Calculated properties

With r²SCAN, we obtain for copper interstitial at an a-type edge dislocation threading along [0001] in GaN (space group P6$_{3}$mc) (Burgers vector 1/3⟨11-20⟩, line along [0001], glide plane (1-100), core structure: 8 ring, one defect per 10.4 Å of line) (remark: not checked against measurements) an ε(+1/0) − E$_{VBM}$,bulk at the core of 1.45 eV and an ε(0/-1) − E$_{VBM}$,bulk at the core of 1.49 eV.

Calculations on interstitial Be at the core of the 90° Shockley partial dislocation with As core atoms in BAs (space group F$\bar{4}$3m) (Burgers vector 1/6⟨112⟩, line along ⟨110⟩, glide plane (111), core structure: glide set, with the double-period reconstruction, one defect per 13.5 Å of line) with r²SCAN (remark: not checked against measurements) yield an ε(+2/+1) − E$_{VBM}$ in the bulk of 0.86 eV and an ε(+1/0) − E$_{VBM}$ in the bulk of 1.22 eV.

Calculations on P-site Si at the 30° In-core Shockley partial in InP (space group F$\bar{4}$3m) (Burgers vector 1/6⟨112⟩, line along ⟨110⟩, glide plane (111), core structure: glide set, with its core atoms paired along the line, one defect per 16.7 Å of line) with r²SCAN (remark: not checked against measurements) yield an ε(0/-1) − E$_{VBM}$ in the bulk of 0.08 eV.

Calculations on nitrogen on the silicon sublattice at the Si core of a basal 90° Shockley partial in SiC (space group P6$_{3}$mc) (4H polytype, Burgers vector 1/3⟨1-100⟩, line along ⟨11-20⟩, glide plane (0001), core structure: glide set, with the single-period reconstruction, one defect per 12.3 Å of line) with r²SCAN (remark: not checked against measurements) yield an ε(+1/0) − E$_{VBM}$,bulk at the core of 0.78 eV, an ε(0/-1) − E$_{VBM}$,bulk at the core of 1.52 eV, an ε(+1/0) − E$_{VBM}$ in the bulk of 1.33 eV and an ε(0/-1) − E$_{VBM}$ in the bulk of 1.83 eV.

Calculations on a vacancy on the Ga sublattice at the As core of the Lomer edge dislocation in GaAs (space group F$\bar{4}$3m) (Burgers vector 1/2⟨110⟩, line along ⟨110⟩, glide plane (001), core structure: 5/7 ring, one defect per 16.0 Å of line) with r²SCAN (remark: not checked against measurements; the crystal between the cell's cores is strongly sheared) yield an ε(+1/-1) − E$_{VBM}$ in the bulk of 0.19 eV, an ε(-1/-2) − E$_{VBM}$ in the bulk of 0.30 eV and an ε(-2/-3) − E$_{VBM}$ in the bulk of 0.53 eV.

Calculations on Sb_Al at the Sb core of the 90° Shockley partial dislocation in AlSb (space group F$\bar{4}$3m) (Burgers vector 1/6⟨112⟩, line along ⟨110⟩, glide plane (111), core structure: glide set, with the double-period reconstruction, one defect per 17.5 Å of line) with r²SCAN (remark: not checked against measurements) yield an ε(+2/+1) − E$_{VBM}$ in the bulk of 0.28 eV and an ε(+1/0) − E$_{VBM}$ in the bulk of 0.71 eV.

Calculations on substitutional Pt on the Ge site at the 90° Shockley partial dislocation in Ge (space group Fd$\bar{3}$m) (Burgers vector 1/6⟨112⟩, line along ⟨110⟩, glide plane (111), core structure: glide set, with the double-period reconstruction, one defect per 16.1 Å of line) with r²SCAN (remark: not checked against measurements) yield an ε(0/-1) − E$_{VBM}$,bulk at the core of 0.14 eV, an ε(-1/-2) − E$_{VBM}$,bulk at the core of 0.19 eV, an ε(+1/0) − E$_{VBM}$ in the bulk of 0.05 eV and an ε(0/-1) − E$_{VBM}$ in the bulk of 0.33 eV.

With r²SCAN, we obtain for Re on Si's site at the 90° Shockley partial in Si (space group Fd-3m) (Burgers vector 1/6⟨112⟩, line along ⟨110⟩, glide plane (111), core structure: glide set, with the single-period reconstruction, one defect per 15.4 Å of line) (remark: not checked against measurements) an ε(0/-1) − E$_{VBM}$,bulk at the core of 0.35 eV and an ε(0/-1) − E$_{VBM}$ in the bulk of 0.21 eV.